Computed values

DFT-LDA predicts that zinc substituting for gallium (Zn_{Ga}) in KGaSb4 (space group Pnma, no. 62) (1 out of 8) has a theoretical occupied-unoccupied gap of 0.000 eV.
DSH predicts that phosphorus substituting for sulfur (P_{S}) (site 1 of 7) in Mg2Zn6S7Se (space group Pm, no. 6) (1 out of 14) has a theoretical occupied-unoccupied gap of 0.000 eV.